DFT results

Task: estimate the TPSS result for ordered Mg2Sn0.5Ge0.5O4 [No. 8] (remark: doubtful: it includes the strain energy of another functional's geometry).
Answer: energy relative to the composition-weighted average of Mg2GeO4 and Mg2SnO4 in their Cmc21 forms 7.785 meV/atom